Within r2SCAN, Bi2TcO5 [C2/m] is found to have a formation enthalpy of -1.42 eV per atom.